Relaxed structures from a DFT study of these cases:
- diethylzinc adsorbed on a full inhibitor layer of aniline (bound by aniline → C6H6N* + ½ H2; 4.5 per nm²) on bare TiN(100)
- the reaction ZnEt2 → ZnEt* + Et* (ZnEt2 = diethylzinc) at a full inhibitor layer of aniline (bound by aniline → C6H6N* + ½ H2; 4.5 per nm²) on bare TiN(100)
- the reaction [C6H6N]* + ZnEt2 → Et* + [C6H6N]ZnEt (ZnEt2 = diethylzinc) at a full inhibitor layer of aniline (bound by aniline → C6H6N* + ½ H2; 4.5 per nm²) on bare TiN(100)
- diethylzinc adsorbed on a full inhibitor layer of aniline (bound by aniline → C6H6N* + ½ H2; 4.5 per nm²), less one molecule per cell, on bare TiN(100)
- the reaction ZnEt2 → ZnEt* + Et* (ZnEt2 = diethylzinc) at a full inhibitor layer of aniline (bound by aniline → C6H6N* + ½ H2; 4.5 per nm²), less one molecule per cell, on bare TiN(100)
- the reaction [C6H5N]H* + ZnEt2 → [C6H5N]ZnEt* + C2H6 (ZnEt2 = diethylzinc) at a full inhibitor layer of aniline (bound by aniline → C6H6N* + ½ H2; 4.5 per nm²), less one molecule per cell, on bare TiN(100)

They can include metastable forms and reference structures, such as a clean host or a free molecule. Learned potentials proposed many of the starting structures, and made any amorphous part.

A slab (C42H42N87Ti80), relaxed in r2SCAN+rVV10 with the first 80 atoms held:
251
Lattice="13.3585 0 0 0 13.3585 0 0 0 27.5" pbc="T T F"
N 0 0 6
N 6.679 0 6
Ti 4.676 0.668 6
Ti 11.355 0.668 6
N 2.672 1.336 6
N 9.351 1.336 6
Ti 0.668 2.004 6
Ti 7.347 2.004 6
N 5.343 2.672 6
N 12.023 2.672 6
Ti 3.34 3.34 6
Ti 10.019 3.34 6
N 1.336 4.008 6
N 8.015 4.008 6
Ti 6.011 4.676 6
Ti 12.691 4.676 6
N 4.008 5.343 6
N 10.687 5.343 6
Ti 2.004 6.011 6
Ti 8.683 6.011 6
N 0 6.679 6
N 6.679 6.679 6
Ti 4.676 7.347 6
Ti 11.355 7.347 6
N 2.672 8.015 6
N 9.351 8.015 6
Ti 0.668 8.683 6
Ti 7.347 8.683 6
N 5.343 9.351 6
N 12.023 9.351 6
Ti 3.34 10.019 6
Ti 10.019 10.019 6
N 1.336 10.687 6
N 8.015 10.687 6
Ti 6.011 11.355 6
Ti 12.691 11.355 6
N 4.008 12.023 6
N 10.687 12.023 6
Ti 2.004 12.691 6
Ti 8.683 12.691 6
Ti 0 0 8.112
Ti 6.679 0 8.112
N 4.676 0.668 8.112
N 11.355 0.668 8.112
Ti 2.672 1.336 8.112
Ti 9.351 1.336 8.112
N 0.668 2.004 8.112
N 7.347 2.004 8.112
Ti 5.343 2.672 8.112
Ti 12.023 2.672 8.112
N 3.34 3.34 8.112
N 10.019 3.34 8.112
Ti 1.336 4.008 8.112
Ti 8.015 4.008 8.112
N 6.011 4.676 8.112
N 12.691 4.676 8.112
Ti 4.008 5.343 8.112
Ti 10.687 5.343 8.112
N 2.004 6.011 8.112
N 8.683 6.011 8.112
Ti 0 6.679 8.112
Ti 6.679 6.679 8.112
N 4.676 7.347 8.112
N 11.355 7.347 8.112
Ti 2.672 8.015 8.112
Ti 9.351 8.015 8.112
N 0.668 8.683 8.112
N 7.347 8.683 8.112
Ti 5.343 9.351 8.112
Ti 12.023 9.351 8.112
N 3.34 10.019 8.112
N 10.019 10.019 8.112
Ti 1.336 10.687 8.112
Ti 8.015 10.687 8.112
N 6.011 11.355 8.112
N 12.691 11.355 8.112
Ti 4.008 12.023 8.112
Ti 10.687 12.023 8.112
N 2.004 12.691 8.112
N 8.683 12.691 8.112
N 13.355 0.007 10.24
Ti 4.684 0.656 10.228
Ti 11.341 0.667 10.234
N 2.677 1.332 10.246
N 9.35 1.332 10.24
Ti 0.688 2.027 10.212
Ti 7.36 1.988 10.235
N 5.343 2.677 10.241
N 12.019 2.68 10.238
Ti 3.315 3.346 10.228
Ti 9.987 3.358 10.224
Ti 6.055 4.691 10.23
Ti 12.726 4.69 10.221
N 4.01 5.344 10.247
N 10.688 5.345 10.245
Ti 1.968 6.011 10.228
Ti 8.648 6.007 10.225
Ti 4.701 7.337 10.228
Ti 11.385 7.331 10.223
N 2.68 8.009 10.249
N 9.359 8.01 10.24
Ti 0.676 8.675 10.224
Ti 7.348 8.678 10.235
N 5.338 9.359 10.243
N 12.015 9.352 10.237
Ti 3.307 10.031 10.235
Ti 9.983 10.038 10.219
Ti 12.729 11.339 10.215
Ti 6.054 11.365 10.235
N 10.687 12.024 10.244
Ti 1.995 12.685 10.225
Ti 8.644 12.687 10.221
N 6.672 0.004 10.261
N 1.339 4.013 10.256
N 8.015 4 10.259
N 0.002 6.683 10.257
N 6.68 6.685 10.263
N 1.337 10.682 10.253
N 8.016 10.682 10.255
N 4.014 12.019 10.25
Ti 5.351 2.659 12.22
Ti 12.039 2.662 12.217
Ti 4.01 5.352 12.237
Ti 9.35 8.024 12.22
Ti 5.36 9.343 12.227
Ti 12.034 9.356 12.223
Ti 10.69 12.03 12.229
Ti 13.352 13.352 12.229
N 4.644 0.67 12.329
Ti 9.35 1.33 12.267
Ti 2.646 1.35 12.284
N 0.655 1.994 12.288
N 7.342 1.986 12.311
N 3.362 3.345 12.342
N 10.039 3.347 12.312
N 6.015 4.676 12.341
N 12.674 4.677 12.322
Ti 10.695 5.339 12.253
N 8.704 6.016 12.334
N 4.661 7.352 12.345
N 11.343 7.364 12.329
Ti 2.663 8.023 12.254
N 0.669 8.673 12.302
N 7.357 8.683 12.339
N 10.037 10.018 12.338
N 6.008 11.354 12.34
N 12.674 11.367 12.346
Ti 3.987 12.028 12.25
N 1.999 12.694 12.335
N 8.692 12.699 12.322
N 11.362 0.67 12.384
N 2.018 6.019 12.353
N 3.351 10.025 12.353
Ti 1.366 4.023 12.487
Ti 8.036 3.998 12.497
Ti 6.668 6.668 12.523
Ti 13.328 6.689 12.518
Ti 1.337 10.685 12.496
Ti 6.652 13.344 12.519
Ti 8.057 10.682 12.551
H 10.056 2.078 14.168
H 10.622 6.267 14.343
H 4.872 4.8 14.435
H 3.201 8.882 14.404
N 6.489 0.116 14.501
H 3.134 1.928 14.518
N 1.244 3.804 14.463
N 8.01 3.789 14.477
N 13.282 6.66 14.501
N 6.681 6.787 14.518
N 1.119 10.555 14.467
N 8.109 10.788 14.503
H 9.934 8.809 14.664
H 5.386 11.043 14.739
H 7.607 11.647 14.743
H 6.96 0.965 14.808
H 0.567 4.457 14.847
H 7.334 7.495 14.849
H 0.399 11.182 14.814
C 2.169 1.617 14.93
H 7.375 4.442 14.93
H 0.816 6.93 14.913
C 9.401 1.865 15.01
C 1.157 2.592 15.091
C 11.103 5.83 15.217
C 2.542 8.754 15.262
C 8.42 2.825 15.352
C 5.077 5.19 15.427
C 12.469 6.093 15.449
C 1.463 9.649 15.428
H 2.826 12.98 15.354
C 2.036 0.349 15.486
C 5.095 11.742 15.516
C 5.613 13.053 15.484
H 10.502 0.117 15.565
C 6.042 6.21 15.584
C 9.539 9.152 15.619
C 8.595 10.197 15.644
C 9.744 0.831 15.874
C 0.027 2.24 15.859
H 12.599 2.974 16.005
H 9.244 5.157 16.003
H 3.77 7.234 16.131
C 0.913 0.018 16.232
C 10.3 5.269 16.201
H 3.674 3.863 16.343
C 2.917 7.882 16.278
C 13.279 0.98 16.425
C 5.251 0.556 16.541
H 5.595 1.583 16.513
C 4.425 4.627 16.516
C 0.754 9.579 16.65
H 4.009 10.272 16.628
C 4.348 11.299 16.603
C 7.886 2.742 16.658
C 12.979 5.733 16.717
H 10.791 7.834 16.748
H 0.845 12.404 16.703
C 10.043 8.614 16.797
H 13.245 10.218 16.787
H 0.669 5.919 16.921
C 6.336 6.611 16.908
C 8.167 10.653 16.91
H 12.406 0.747 17.027
H 7.163 3.491 16.973
H 7.437 11.454 16.953
C 9.156 0.731 17.126
H 7.079 7.389 17.065
C 10.825 4.906 17.433
C 8.25 1.719 17.515
C 2.236 7.866 17.488
C 4.493 0.109 17.607
C 12.175 5.15 17.68
C 1.143 8.717 17.657
C 4.051 12.148 17.66
C 4.723 5.045 17.808
H 9.41 13.276 17.793
C 5.687 6.038 17.988
C 9.604 9.073 18.033
C 8.657 10.093 18.076
H 10.191 4.456 18.186
H 2.547 7.195 18.278
H 4.237 0.802 18.402
H 7.8 1.676 18.501
H 3.47 11.79 18.501
H 12.61 4.877 18.635
H 0.578 8.697 18.583
H 4.214 4.609 18.658
H 9.997 8.641 18.945
H 5.933 6.378 18.988
H 8.298 10.463 19.03

A slab (C46H52N87Ti80Zn), relaxed in r2SCAN+rVV10 with the first 80 atoms held:
266
Lattice="13.3585 0 0 0 13.3585 0 0 0 27.5" pbc="T T F"
N 0 0 6
N 6.679 0 6
Ti 4.676 0.668 6
Ti 11.355 0.668 6
N 2.672 1.336 6
N 9.351 1.336 6
Ti 0.668 2.004 6
Ti 7.347 2.004 6
N 5.343 2.672 6
N 12.023 2.672 6
Ti 3.34 3.34 6
Ti 10.019 3.34 6
N 1.336 4.008 6
N 8.015 4.008 6
Ti 6.011 4.676 6
Ti 12.691 4.676 6
N 4.008 5.343 6
N 10.687 5.343 6
Ti 2.004 6.011 6
Ti 8.683 6.011 6
N 0 6.679 6
N 6.679 6.679 6
Ti 4.676 7.347 6
Ti 11.355 7.347 6
N 2.672 8.015 6
N 9.351 8.015 6
Ti 0.668 8.683 6
Ti 7.347 8.683 6
N 5.343 9.351 6
N 12.023 9.351 6
Ti 3.34 10.019 6
Ti 10.019 10.019 6
N 1.336 10.687 6
N 8.015 10.687 6
Ti 6.011 11.355 6
Ti 12.691 11.355 6
N 4.008 12.023 6
N 10.687 12.023 6
Ti 2.004 12.691 6
Ti 8.683 12.691 6
Ti 0 0 8.112
Ti 6.679 0 8.112
N 4.676 0.668 8.112
N 11.355 0.668 8.112
Ti 2.672 1.336 8.112
Ti 9.351 1.336 8.112
N 0.668 2.004 8.112
N 7.347 2.004 8.112
Ti 5.343 2.672 8.112
Ti 12.023 2.672 8.112
N 3.34 3.34 8.112
N 10.019 3.34 8.112
Ti 1.336 4.008 8.112
Ti 8.015 4.008 8.112
N 6.011 4.676 8.112
N 12.691 4.676 8.112
Ti 4.008 5.343 8.112
Ti 10.687 5.343 8.112
N 2.004 6.011 8.112
N 8.683 6.011 8.112
Ti 0 6.679 8.112
Ti 6.679 6.679 8.112
N 4.676 7.347 8.112
N 11.355 7.347 8.112
Ti 2.672 8.015 8.112
Ti 9.351 8.015 8.112
N 0.668 8.683 8.112
N 7.347 8.683 8.112
Ti 5.343 9.351 8.112
Ti 12.023 9.351 8.112
N 3.34 10.019 8.112
N 10.019 10.019 8.112
Ti 1.336 10.687 8.112
Ti 8.015 10.687 8.112
N 6.011 11.355 8.112
N 12.691 11.355 8.112
Ti 4.008 12.023 8.112
Ti 10.687 12.023 8.112
N 2.004 12.691 8.112
N 8.683 12.691 8.112
N 13.357 0.004 10.238
Ti 4.691 0.657 10.225
Ti 11.347 0.658 10.235
N 2.677 1.331 10.24
N 9.352 1.329 10.239
Ti 0.686 2.033 10.214
Ti 7.358 1.994 10.234
N 5.342 2.677 10.239
N 12.018 2.678 10.238
Ti 3.315 3.345 10.226
Ti 9.989 3.354 10.222
Ti 6.056 4.689 10.229
Ti 12.725 4.692 10.224
N 4.007 5.343 10.245
N 10.686 5.35 10.247
Ti 1.961 6.003 10.224
Ti 8.641 6.005 10.222
Ti 4.702 7.331 10.221
Ti 11.385 7.348 10.233
N 2.675 8.007 10.237
N 9.358 8.01 10.24
Ti 0.663 8.685 10.242
Ti 7.349 8.68 10.235
N 5.339 9.357 10.239
Ti 3.313 10.03 10.22
Ti 9.999 10.036 10.229
Ti 12.723 11.326 10.223
Ti 6.05 11.369 10.231
N 4.014 12.021 10.245
N 10.688 12.022 10.241
Ti 1.994 12.682 10.222
Ti 8.648 12.679 10.225
N 6.677 0.005 10.259
N 1.338 4.011 10.254
N 8.017 4 10.255
N 6.678 6.685 10.26
N 13.356 6.689 10.264
N 12.015 9.352 10.257
N 1.339 10.682 10.255
N 8.017 10.679 10.256
Ti 9.354 1.332 12.243
Ti 5.354 2.658 12.218
Ti 12.035 2.665 12.219
Ti 3.998 5.347 12.236
Ti 10.679 5.35 12.235
Ti 2.659 8.02 12.225
Ti 9.345 8.019 12.223
Ti 5.351 9.342 12.22
Ti 3.998 12.033 12.241
Ti 10.689 12.028 12.246
Ti 13.352 13.353 12.222
N 4.649 0.67 12.331
Ti 2.65 1.345 12.264
N 0.659 1.994 12.316
N 7.35 1.996 12.323
N 3.364 3.34 12.332
N 10.039 3.341 12.33
N 6.009 4.673 12.327
N 12.678 4.679 12.333
N 2.017 6.013 12.342
N 8.691 6.017 12.335
N 4.646 7.349 12.324
N 11.329 7.347 12.348
N 0.679 8.692 12.346
N 7.344 8.68 12.343
Ti 12.036 9.363 12.299
N 3.363 10.014 12.326
N 10.026 10.014 12.321
N 6.004 11.357 12.336
N 12.699 11.364 12.321
N 2.002 12.704 12.338
N 8.697 12.691 12.334
N 11.362 0.672 12.386
Ti 1.362 4.003 12.504
Ti 8.045 3.999 12.512
Ti 6.643 6.659 12.523
Ti 13.329 6.663 12.509
Ti 1.379 10.697 12.504
Ti 8.043 10.679 12.531
Ti 6.659 13.345 12.519
H 9.872 1.989 14.34
H 11.367 11.919 14.32
H 3.127 1.887 14.362
H 4.876 4.591 14.416
H 3.001 8.536 14.377
N 6.58 0.165 14.493
N 1.305 3.848 14.475
N 8.046 3.948 14.488
N 6.502 6.741 14.507
N 13.319 6.796 14.5
H 9.031 8.218 14.495
N 8.078 10.729 14.504
N 1.502 10.78 14.5
H 11.473 4.829 14.558
H 11.043 9.283 14.631
H 12.792 9.746 14.693
H 5.363 11.141 14.652
H 7.076 1.008 14.776
H 0.655 7.48 14.798
H 7.778 11.661 14.792
H 0.785 4.609 14.905
H 7.528 4.744 14.856
H 7.071 7.508 14.863
H 1.116 11.646 14.868
C 2.302 1.71 15.059
C 11.803 9.878 15.144
C 9.339 2.05 15.287
C 1.389 2.763 15.303
C 11.412 11.345 15.27
C 4.968 5.057 15.393
C 2.574 8.762 15.351
C 8.426 3.106 15.494
C 11.652 5.331 15.508
C 8.843 8.639 15.481
C 1.841 9.953 15.532
C 5.271 11.752 15.544
C 5.814 6.174 15.553
C 12.616 6.359 15.582
C 8.338 9.946 15.594
C 5.871 13.025 15.566
H 3.11 13.191 15.711
H 10.442 11.467 15.753
C 2.368 0.6 15.897
H 12.144 11.91 15.86
H 10.473 0.442 16.128
H 3.469 7.035 16.226
C 9.746 1.222 16.326
H 3.688 3.612 16.314
C 0.57 2.652 16.447
H 9.538 6.861 16.444
C 2.923 7.948 16.418
C 4.326 4.472 16.477
H 10.347 4.019 16.564
C 9.147 7.861 16.588
H 13.238 3.457 16.672
C 11.04 4.841 16.651
H 4.293 10.216 16.663
C 4.688 11.223 16.688
C 5.779 0.409 16.76
H 6.21 1.403 16.788
C 7.957 3.292 16.816
C 5.96 6.681 16.865
C 12.884 6.886 16.873
C 1.472 10.262 16.86
C 8.135 10.429 16.909
C 1.533 0.505 17.003
H 7.269 4.108 17.014
H 0.341 7.596 16.977
H 6.578 7.557 17.02
Zn 11.893 9.281 17.029
H 0.904 11.169 17.035
H 7.741 11.433 17.041
C 0.641 1.544 17.272
C 9.264 1.417 17.615
C 2.592 8.304 17.721
H 1.626 13.027 17.682
C 8.377 2.469 17.846
C 4.507 4.97 17.762
C 11.324 5.363 17.909
C 5.332 6.08 17.941
C 8.935 8.356 17.868
C 1.87 9.476 17.928
C 4.631 11.958 17.866
C 5.17 13.242 17.886
C 12.258 6.388 18.008
C 8.425 9.647 18.013
H 0 1.495 18.146
H 9.585 0.774 18.425
H 2.885 7.672 18.549
H 4.01 4.505 18.605
H 9.165 7.746 18.732
H 5.118 0.484 18.788
H 7.998 2.645 18.846
H 10.838 4.961 18.789
H 4.174 11.533 18.752
H 10.902 11.604 18.779
H 12.654 11.723 18.776
H 5.479 6.496 18.932
C 11.901 9.671 18.945
H 1.596 9.777 18.933
H 12.516 6.806 18.975
H 8.256 10.055 19.004
C 11.811 11.177 19.214
H 11.059 9.159 19.418
H 12.805 9.259 19.405
H 11.799 11.417 20.284

A slab (C42H42N87Ti80), relaxed in r2SCAN+rVV10 with the first 80 atoms held:
251
Lattice="13.3585 0 0 0 13.3585 0 0 0 27.5" pbc="T T F"
N 0 0 6
N 6.679 0 6
Ti 4.676 0.668 6
Ti 11.355 0.668 6
N 2.672 1.336 6
N 9.351 1.336 6
Ti 0.668 2.004 6
Ti 7.347 2.004 6
N 5.343 2.672 6
N 12.023 2.672 6
Ti 3.34 3.34 6
Ti 10.019 3.34 6
N 1.336 4.008 6
N 8.015 4.008 6
Ti 6.011 4.676 6
Ti 12.691 4.676 6
N 4.008 5.343 6
N 10.687 5.343 6
Ti 2.004 6.011 6
Ti 8.683 6.011 6
N 0 6.679 6
N 6.679 6.679 6
Ti 4.676 7.347 6
Ti 11.355 7.347 6
N 2.672 8.015 6
N 9.351 8.015 6
Ti 0.668 8.683 6
Ti 7.347 8.683 6
N 5.343 9.351 6
N 12.023 9.351 6
Ti 3.34 10.019 6
Ti 10.019 10.019 6
N 1.336 10.687 6
N 8.015 10.687 6
Ti 6.011 11.355 6
Ti 12.691 11.355 6
N 4.008 12.023 6
N 10.687 12.023 6
Ti 2.004 12.691 6
Ti 8.683 12.691 6
Ti 0 0 8.112
Ti 6.679 0 8.112
N 4.676 0.668 8.112
N 11.355 0.668 8.112
Ti 2.672 1.336 8.112
Ti 9.351 1.336 8.112
N 0.668 2.004 8.112
N 7.347 2.004 8.112
Ti 5.343 2.672 8.112
Ti 12.023 2.672 8.112
N 3.34 3.34 8.112
N 10.019 3.34 8.112
Ti 1.336 4.008 8.112
Ti 8.015 4.008 8.112
N 6.011 4.676 8.112
N 12.691 4.676 8.112
Ti 4.008 5.343 8.112
Ti 10.687 5.343 8.112
N 2.004 6.011 8.112
N 8.683 6.011 8.112
Ti 0 6.679 8.112
Ti 6.679 6.679 8.112
N 4.676 7.347 8.112
N 11.355 7.347 8.112
Ti 2.672 8.015 8.112
Ti 9.351 8.015 8.112
N 0.668 8.683 8.112
N 7.347 8.683 8.112
Ti 5.343 9.351 8.112
Ti 12.023 9.351 8.112
N 3.34 10.019 8.112
N 10.019 10.019 8.112
Ti 1.336 10.687 8.112
Ti 8.015 10.687 8.112
N 6.011 11.355 8.112
N 12.691 11.355 8.112
Ti 4.008 12.023 8.112
Ti 10.687 12.023 8.112
N 2.004 12.691 8.112
N 8.683 12.691 8.112
N 13.357 0.003 10.241
Ti 4.683 0.656 10.229
Ti 11.347 0.664 10.235
N 2.677 1.332 10.249
N 9.352 1.331 10.239
Ti 0.689 2.023 10.213
Ti 7.359 1.996 10.235
N 5.34 2.676 10.242
N 12.02 2.679 10.236
Ti 3.318 3.353 10.237
Ti 9.988 3.353 10.221
Ti 6.046 4.685 10.227
Ti 12.726 4.693 10.224
N 4.008 5.344 10.249
N 10.684 5.347 10.243
Ti 1.971 6.004 10.225
Ti 8.639 6.007 10.223
Ti 4.706 7.326 10.226
Ti 11.38 7.338 10.22
N 2.682 8.009 10.246
N 9.357 8.009 10.239
Ti 0.669 8.675 10.225
Ti 7.353 8.687 10.229
N 12.015 9.35 10.24
N 5.338 9.357 10.242
Ti 3.305 10.038 10.235
Ti 9.99 10.034 10.214
Ti 12.737 11.33 10.228
Ti 6.051 11.371 10.229
N 4.013 12.02 10.25
N 10.691 12.022 10.243
Ti 1.996 12.678 10.227
Ti 8.648 12.687 10.222
N 6.674 0.008 10.258
N 1.339 4.01 10.255
N 8.015 4.001 10.255
N 0 6.684 10.257
N 6.679 6.686 10.258
N 1.339 10.679 10.259
N 8.018 10.684 10.25
Ti 5.35 2.661 12.222
Ti 12.035 2.658 12.214
Ti 10.68 5.355 12.232
Ti 2.671 8.022 12.228
Ti 9.339 8.027 12.228
Ti 5.362 9.339 12.221
Ti 12.026 9.341 12.232
Ti 10.696 12.031 12.227
Ti 0.001 13.348 12.236
N 4.646 0.668 12.334
Ti 9.352 1.333 12.258
Ti 2.648 1.351 12.287
N 0.655 1.989 12.29
N 7.347 1.994 12.326
N 10.043 3.35 12.317
N 6.011 4.665 12.325
N 12.677 4.687 12.323
Ti 4.008 5.359 12.272
N 2.017 6.018 12.342
N 8.692 6.021 12.346
N 11.328 7.349 12.331
N 4.666 7.358 12.331
N 0.663 8.667 12.303
N 7.355 8.697 12.332
N 10.043 10.014 12.326
N 6.013 11.359 12.315
Ti 3.988 12.026 12.25
N 1.999 12.692 12.337
N 8.696 12.7 12.323
N 11.362 0.669 12.39
N 3.358 3.343 12.351
N 3.355 10.014 12.374
N 12.693 11.351 12.363
Ti 1.356 4.012 12.487
Ti 8.038 3.998 12.501
Ti 6.674 6.654 12.499
Ti 13.335 6.674 12.522
Ti 8.059 10.697 12.519
Ti 6.658 13.354 12.504
Ti 1.322 10.675 12.556
H 9.981 2.097 14.209
N 1.162 3.78 14.448
H 4.618 4.91 14.447
N 6.53 0.132 14.5
H 3.122 1.963 14.457
N 8.031 3.906 14.486
H 11.48 4.81 14.514
N 6.577 6.739 14.489
N 13.282 6.837 14.497
H 9.545 8.534 14.484
N 1.414 10.478 14.532
N 8.141 10.819 14.48
H 5.428 11.075 14.471
H 12.124 10.885 14.616
H 6.981 0.976 14.844
H 0.553 7.575 14.809
H 2.384 10.382 14.821
H 7.784 11.731 14.771
H 0.502 4.44 14.851
H 7.493 4.668 14.901
H 7.293 7.345 14.888
C 2.204 1.65 14.964
C 9.36 1.962 15.093
C 4.448 5.75 15.128
C 1.181 2.607 15.157
C 5.486 6.689 15.32
C 5.169 11.662 15.342
C 8.406 2.964 15.398
C 9.083 8.795 15.437
C 11.631 5.315 15.467
C 5.718 12.953 15.472
H 2.975 13.077 15.479
C 2.174 0.429 15.635
C 12.566 6.365 15.568
C 8.398 10.019 15.559
C 0.592 10.37 15.633
C 12.565 10.613 15.569
H 10.473 0.25 15.737
H 2.549 5.008 15.758
C 3.319 5.747 15.94
C 9.72 0.983 16.012
C 0.157 2.29 16.071
H 12.733 3.018 16.251
H 4.122 10.054 16.262
H 9.848 7.045 16.389
C 5.353 7.586 16.399
C 4.455 11.079 16.38
C 1.146 0.131 16.517
H 10.297 3.994 16.489
C 9.312 7.974 16.528
C 10.984 4.821 16.595
H 6.149 8.302 16.585
H 10.715 10.782 16.628
C 5.448 0.286 16.672
C 0.145 1.076 16.734
C 7.886 2.954 16.713
C 11.778 10.587 16.711
H 5.834 1.291 16.788
C 12.775 6.91 16.853
H 0.107 7.739 16.95
C 1.124 10.04 16.898
C 7.995 10.398 16.859
H 7.181 3.731 16.996
C 3.189 6.667 16.973
H 2.178 9.805 16.974
H 7.483 11.346 16.99
H 1.133 12.547 17.044
C 4.227 7.569 17.205
C 9.159 0.969 17.282
H 12.7 0.86 17.431
C 8.262 1.984 17.625
H 2.308 6.658 17.603
C 4.223 11.763 17.565
C 4.721 13.058 17.692
C 8.876 8.349 17.794
C 11.224 5.359 17.852
C 8.232 9.575 17.948
H 9.433 0.205 17.998
C 12.122 6.42 17.966
H 4.159 8.274 18.028
C 0.334 10.035 18.036
C 12.332 10.315 17.958
H 3.66 11.307 18.37
H 4.531 0.265 18.598
H 7.836 2.006 18.622
H 9.057 7.703 18.644
H 10.717 4.96 18.722
H 11.708 10.301 18.842
H 12.312 6.875 18.932
H 7.898 9.893 18.93
H 0.787 9.794 18.992
